DFT results

In$_{2}$NSb (P-4m2) by PET-OMAD-S (machine-learned potential) (remark: doubtful: the cell and its end members may not have kept one structure) => mixing energy relative to InSb and InN in the F-43m structure 274.5 meV per atom